Computed values

According to DFT (PBEsol), Mg4SnGeO4Se4 in Cm has a mean distance from Ge to its 2 nearest neighbours of 1.785 Å and a mean distance from Sn to its 2 nearest neighbours of 2.024 Å.